DFT (r2SCAN) gives Cs$_5$InPt$_4$ (I-4) a heat of formation of -0.01 eV/atom. DFT (r2SCAN) gives CaCoCuTiV (P4/nmm) a maximum local moment m$_{max}$ of 1.59 Bohr magnetons, a saturation magnetisation μ_0M_s of 0.00 T, an absolute value of the spin polarization at E$_F$ of 0.00 % and a min(E$_{non}$-FM) − E$_{FM}$ of -11 meV per magnetic atom.